r2SCAN+rVV10 gives a RuAl(110)/FE-ZrO2(001) (Pca2_1)/RuAl(110) junction at zero bias (short circuit) (t = 8 cation planes, RuAl (CsCl type) strained to film, abrupt, single-domain, P relative to Fm-3m fluorite, planes numbered along +P) (remark: not checked against measurements) an average Bader charge of the cations in cation plane 1 of 2.51 e, an average Bader charge of the cations in cation plane 2 of 2.68 e, an average Bader charge of the cations in cation plane 3 of 2.68 e, an average Bader charge of the cations in cation plane 4 of 2.68 e, an average Bader charge of the cations in cation plane 5 of 2.68 e and an average Bader charge of the cations in cation plane 6 of 2.68 e.

r2SCAN+rVV10 gives a tetragonal P4mm PbTiO3(001) ferroelectric capacitor with Pt(001) electrodes under short-circuit boundary conditions (17 cation planes thick, ending in PbO, fcc Pt strained to fit the film, single domain, with Ba in place of all the outermost cations at its top interface, polarized away from the top interface, planes counted from the interface that the polarization points away from) (remark: not checked against measurements; an interface reacted) an average Bader charge of the cations in cation plane 1 of 1.54 e, an average Bader charge of the cations in cation plane 2 of 2.25 e, an average Bader charge of the cations in cation plane 3 of 1.43 e, an average Bader charge of the cations in cation plane 4 of 2.29 e, an average Bader charge of the cations in cation plane 5 of 1.43 e and an average Bader charge of the cations in cation plane 6 of 2.29 e.

r2SCAN+rVV10 predicts that a polar Pca2_1 ZrO2(001) slab between the (111) faces of two aluminum electrodes shorted together (8 cation planes thick, fcc Al strained to fit the film, abrupt single-domain model, polarization counted from cubic fluorite, planes counted from the interface that the polarization points away from) (remark: not checked against measurements; the electrode is strained by up to 6.5%) has an average Bader charge of the cations in cation plane 1 of 2.61 e, an average Bader charge of the cations in cation plane 2 of 2.68 e, an average Bader charge of the cations in cation plane 3 of 2.68 e, an average Bader charge of the cations in cation plane 4 of 2.68 e, an average Bader charge of the cations in cation plane 5 of 2.68 e and an average Bader charge of the cations in cation plane 6 of 2.68 e.

r2SCAN+rVV10 predicts that a shorted capacitor of polar (Pca21) Hf0.5Zr0.5O2 (001) between Ti-ended TiN(111) electrodes (8 cation planes thick, ordered alloy, rock-salt TiN strained to fit the film, abrupt single-domain model, polarization counted from cubic fluorite, polarized from bottom to top, with one O vacancy between cation planes 1 and 2 from the bottom, on a site that is threefold in the bulk, one per 79 Å², neutral cell, planes counted from the interface that the polarization points away from) (remark: not checked against measurements; the film became distorted at an interface) has an average Bader charge of the cations in cation plane 1 of 2.02 e, an average Bader charge of the cations in cation plane 2 of 2.62 e, an average Bader charge of the cations in cation plane 3 of 2.67 e, an average Bader charge of the cations in cation plane 4 of 2.67 e, an average Bader charge of the cations in cation plane 5 of 2.67 e and an average Bader charge of the cations in cation plane 6 of 2.64 e.

r2SCAN+rVV10 gives a tetragonal P4mm KNbO3(001) ferroelectric capacitor with Ag(001) electrodes under short-circuit boundary conditions (17 cation planes thick, ending in NbO2, fcc Ag strained to fit the film, abrupt single-domain model, polarity named as it started, planes counted from the interface that the polarization points away from) (remark: not checked against measurements; the film lost most of its polarization as it relaxed) an average Bader charge of the cations in cation plane 1 of 2.68 e, an average Bader charge of the cations in cation plane 2 of 0.83 e, an average Bader charge of the cations in cation plane 3 of 2.80 e, an average Bader charge of the cations in cation plane 4 of 0.83 e, an average Bader charge of the cations in cation plane 5 of 2.82 e and an average Bader charge of the cations in cation plane 6 of 0.83 e.

r2SCAN+rVV10 gives a short-circuited capacitor of tetragonal P4mm PbTiO3(001) with Ru-terminated RuAl(001) electrodes (film: 17 cation layers, termination: TiO2, electrodes: RuAl (CsCl prototype) strained to the film, model: abrupt single-domain, layer order: interface to interface in the direction of P) (remark: not checked against measurements; the electrode is strained by up to 8.0%) an average Bader charge of the cations in cation plane 1 of 2.20 e, an average Bader charge of the cations in cation plane 2 of 1.43 e, an average Bader charge of the cations in cation plane 3 of 2.30 e, an average Bader charge of the cations in cation plane 4 of 1.43 e, an average Bader charge of the cations in cation plane 5 of 2.30 e and an average Bader charge of the cations in cation plane 6 of 1.43 e.

r2SCAN+rVV10 gives a polar Pca2_1 Hf0.5Zr0.5O2(001) slab between the (111) faces of two rhodium electrodes shorted together (thickness: 8 cation planes, alloy: ordered, electrodes: fcc Rh strained to the film, model: abrupt single-domain, P reference: cubic fluorite, plane numbering: along P) (remark: not checked against measurements; the electrode is strained by up to 5.4%) an average Bader charge of the cations in cation plane 1 of 2.59 e, an average Bader charge of the cations in cation plane 2 of 2.67 e, an average Bader charge of the cations in cation plane 3 of 2.67 e, an average Bader charge of the cations in cation plane 4 of 2.67 e, an average Bader charge of the cations in cation plane 5 of 2.67 e and an average Bader charge of the cations in cation plane 6 of 2.67 e.

r2SCAN+rVV10 predicts that a shorted capacitor of polar (Pca21) HfO2 (001) between B-ended ZrB2(0001) electrodes (8 cation planes thick, AlB2-type ZrB2 strained to fit the film, abrupt single-domain model, polarization counted from cubic fluorite, planes counted from the interface that the polarization points away from) (remark: not checked against measurements) has an average Bader charge of the cations in cation plane 1 of 2.54 e, an average Bader charge of the cations in cation plane 2 of 2.66 e, an average Bader charge of the cations in cation plane 3 of 2.66 e, an average Bader charge of the cations in cation plane 4 of 2.66 e, an average Bader charge of the cations in cation plane 5 of 2.66 e and an average Bader charge of the cations in cation plane 6 of 2.66 e.

r2SCAN+rVV10 gives a polar Pca2_1 Hf0.5Zr0.5O2(001) slab between the (110) faces of two molybdenum electrodes shorted together (8 cation planes thick, ordered alloy, bcc Mo strained to fit the film, single domain, polarization counted from cubic fluorite, with Si in place of all the outermost cations at its top interface, polarized away from the top interface, planes counted from the interface that the polarization points away from) (remark: not checked against measurements) an average Bader charge of the cations in cation plane 1 of 2.78 e, an average Bader charge of the cations in cation plane 2 of 2.68 e, an average Bader charge of the cations in cation plane 3 of 2.67 e, an average Bader charge of the cations in cation plane 4 of 2.67 e, an average Bader charge of the cations in cation plane 5 of 2.67 e and an average Bader charge of the cations in cation plane 6 of 2.67 e.

r2SCAN+rVV10 predicts that a shorted capacitor of tetragonal (P4mm) BaTiO3 (001) between Cr(001) electrodes (16 cation planes thick, ending in TiO2 below and BaO above, bcc Cr strained to fit the film, single domain, polarized away from the top interface, planes counted from the interface that the polarization points away from) (remark: not checked against measurements; an interface reacted) has an average Bader charge of the cations in cation plane 1 of 1.45 e, an average Bader charge of the cations in cation plane 2 of 2.19 e, an average Bader charge of the cations in cation plane 3 of 1.56 e, an average Bader charge of the cations in cation plane 4 of 2.24 e, an average Bader charge of the cations in cation plane 5 of 1.56 e and an average Bader charge of the cations in cation plane 6 of 2.27 e.

r2SCAN+rVV10 gives a shorted capacitor of tetragonal (P4mm) PbTiO3 (001) between Ir(001) electrodes (17 cation planes thick, ending in TiO2, fcc Ir strained to fit the film, abrupt single-domain model, planes counted from the interface that the polarization points away from) (remark: not checked against measurements) an average Bader charge of the cations in cation plane 1 of 2.20 e, an average Bader charge of the cations in cation plane 2 of 1.44 e, an average Bader charge of the cations in cation plane 3 of 2.30 e, an average Bader charge of the cations in cation plane 4 of 1.43 e, an average Bader charge of the cations in cation plane 5 of 2.30 e and an average Bader charge of the cations in cation plane 6 of 1.43 e.

r2SCAN+rVV10 predicts that (0001)-oriented wurtzite Ga0.67Sc0.33N between short-circuited nitrogen-terminated TiN(111) electrodes (abrupt-interface single-domain slab with 8 cation planes, minority cations forming ordered zigzag chains, film lattice imposed in plane on NaCl-structure TiN, polarization directed toward higher plane numbers) (remark: not checked against measurements) has an average Bader charge of the cations in cation plane 1 of 1.70 e, an average Bader charge of the cations in cation plane 2 of 1.71 e, an average Bader charge of the cations in cation plane 3 of 1.70 e, an average Bader charge of the cations in cation plane 4 of 1.70 e, an average Bader charge of the cations in cation plane 5 of 1.70 e and an average Bader charge of the cations in cation plane 6 of 1.70 e.

r2SCAN+rVV10 predicts that a w-AlN(0001) parallel-plate capacitor (IrAl(110) plates, shorted, V = 0) (8 cation planes thick, CsCl-type IrAl strained to fit the film, abrupt single-domain model, polarized from bottom to top, with one N moved from the film's outermost layer into the electrode at the top interface, one per 83 Å², neutral cell, planes counted from the interface that the polarization points away from) (remark: not checked against measurements; the electrode is strained by up to 5.8%) has an average Bader charge of the cations in cation plane 1 of 2.39 e, an average Bader charge of the cations in cation plane 2 of 2.40 e, an average Bader charge of the cations in cation plane 3 of 2.40 e, an average Bader charge of the cations in cation plane 4 of 2.40 e, an average Bader charge of the cations in cation plane 5 of 2.40 e and an average Bader charge of the cations in cation plane 6 of 2.40 e.

r2SCAN+rVV10 predicts that a ferroelectric o-phase (Pca21) Hf0.5Zr0.5O2 (001) layer between two grounded O-terminated RuO2 (100) contacts (8 cation planes thick, ordered alloy, rutile RuO2 strained to fit the film, abrupt single-domain model, polarization counted from cubic fluorite, polarized from bottom to top, with one O moved from the film's outermost layer into the electrode at the bottom interface, one per 79 Å², neutral cell, planes counted from the interface that the polarization points away from) (remark: not checked against measurements; the film became distorted at an interface) has an average Bader charge of the cations in cation plane 1 of 2.65 e, an average Bader charge of the cations in cation plane 2 of 2.67 e, an average Bader charge of the cations in cation plane 3 of 2.67 e, an average Bader charge of the cations in cation plane 4 of 2.67 e, an average Bader charge of the cations in cation plane 5 of 2.67 e and an average Bader charge of the cations in cation plane 6 of 2.67 e.

r2SCAN+rVV10 predicts that a shorted PbTiO3 FeCAP (P4mm phase, (001) orientation) with SrO-terminated SrRuO3(001) on both sides (monodomain ferroelectric of 17 cation planes with TiO2 terminations, biaxially strained by -2%, cubic-perovskite-type SrRuO3 epitaxially strained to it, atomically sharp interfaces, planes counted from the interface with negative bound polarization charge) (remark: not checked against measurements) has an average Bader charge of the cations in cation plane 1 of 2.29 e, an average Bader charge of the cations in cation plane 2 of 1.44 e, an average Bader charge of the cations in cation plane 3 of 2.30 e, an average Bader charge of the cations in cation plane 4 of 1.44 e, an average Bader charge of the cations in cation plane 5 of 2.30 e and an average Bader charge of the cations in cation plane 6 of 1.44 e.

r2SCAN+rVV10 predicts that (0001)-oriented wurtzite Al0.67Sc0.33N between short-circuited aluminum-terminated IrAl(001) electrodes (8 cation planes thick, ordered alloy with zigzag chains of the rarer cation, CsCl-type IrAl strained to fit the film, abrupt single-domain model, planes counted from the interface that the polarization points away from) (remark: not checked against measurements; the electrode is strained by up to 5.7%) has an average Bader charge of the cations in cation plane 1 of 2.20 e, an average Bader charge of the cations in cation plane 2 of 2.22 e, an average Bader charge of the cations in cation plane 3 of 2.23 e, an average Bader charge of the cations in cation plane 4 of 2.23 e, an average Bader charge of the cations in cation plane 5 of 2.23 e and an average Bader charge of the cations in cation plane 6 of 2.22 e.